Computed values

- orthorhombic In₅As₃Se₃ in Pmm2: r²SCAN+rVV10 elastic constant (C11) 81.7 GPa, elastic constant (C12) 13.9 GPa, elastic constant (C13) 28.2 GPa, elastic constant (C22) 78.7 GPa, elastic constant (C23) 28.6 GPa, elastic constant (C33) 51.5 GPa
- orthorhombic Pd₃Se₂ in Cmcm: DFT (r2SCAN) mean Bader charge (Pd) 0.14 e, mean Bader charge (Se) -0.21 e
- triclinic Ba₂MgMo₄O₁₀(SeO₃)₄ in P1: r²SCAN+U elastic constant (C11) 70.2 GPa, elastic constant (C12) 30.9 GPa, elastic constant (C13) 41.1 GPa, elastic constant (C22) 53.3 GPa, elastic constant (C23) 38.6 GPa, elastic constant (C33) 139 GPa
- orthorhombic K₂LiAlBi₂ in Ibam: r²SCAN+SOC valence spin splitting 0.00 meV, valence spin splitting coefficient α 0.00 eV Å, conduction spin splitting 0.00 meV, conduction spin splitting coefficient α 0.00 eV Å
- tetragonal VZnGa₂ in I4̄m2: DFT (r2SCAN) (remark: metallic, and in good metals electrons carry most of the heat) bulk over shear modulus 1.54, longitudinal sound speed 5.53 km/s, transverse sound speed 3.26 km/s, mean sound speed 3.62 km/s, Debye temperature 443 K, minimum lattice thermal conductivity 1.1 W/(m K)
- orthorhombic RaPb₄Se₅ in Immm: r²SCAN+rVV10 calculated least direct gap with spin-orbit coupling 0.65 eV
- tetragonal Cd₂SnGeP₄ in I4̄: DFT (r2SCAN) gap slope with pressure 84.0 meV/GPa, calculated gap slope with log volume -5.81 eV, calculated least direct gap slope with log volume -5.81 eV, hydrostatic bulk modulus 69.2 GPa
- K2LiCaBr5 in Cmc21: hybrid DFT (HSE06) calculated band gap 5.67 eV